Calculated properties

4H-silicon carbide, (B_{Si} + V_{C}) complex, 4H polytype, charge 0, spin 1/2, on the hexagonal site of C and the quasi-cubic site of Si, about Cs symmetry, nucleus: Si with 3 C at 1.88 Å, with the most spin
functional: PBEsol on HSE06 geometries
remark: the isotropic part lacks core polarization
²⁹Si isotropic hf coupling (A_xx + A_yy + A_zz)/3: -313 MHz
A_dip(²⁹Si) (A∥ = A_iso + 2A_dip): -44.0 MHz

silicon, (C_{Si} + V_{Si}) complex, charge -1, spin 1/2, about Cs symmetry, nucleus: Si with 4 Si at 2.35 to 2.36 Å, 3.81 Å from the atom with the most spin, mean of 2 alike
functional: PBEsol on HSE06 geometries
remark: the isotropic part lacks core polarization
²⁹Si isotropic hf coupling (A_xx + A_yy + A_zz)/3: -29.5 MHz
A_dip(²⁹Si) (A∥ = A_iso + 2A_dip): -4.32 MHz

sinoite (disilicon dinitride oxide), Ti_{Si} center, charge -1, spin 1/2, about C1 symmetry, nucleus: Si with 1 O at 1.63 Å and 3 N at 1.67 to 1.74 Å, 3.23 Å from the atom with the most spin
functional: PBEsol on HSE06 geometries
remark: the isotropic part lacks core polarization
²⁹Si isotropic hf coupling (A_xx + A_yy + A_zz)/3: -47.2 MHz
A_dip(²⁹Si) (A∥ = A_iso + 2A_dip): -1.60 MHz

alpha-quartz silica, Pt_{Si} center, charge +1, spin 1/2, about C2 symmetry, nucleus: Si with 4 O at 1.59 to 1.68 Å, 3.15 Å from the atom with the most spin, mean of 2 alike
functional: PBEsol on HSE06 geometries
remark: the ground state is unsure; the isotropic part lacks core polarization
²⁹Si isotropic hf coupling (A_xx + A_yy + A_zz)/3: 7.17 MHz
A_dip(²⁹Si) (A∥ = A_iso + 2A_dip): -0.36 MHz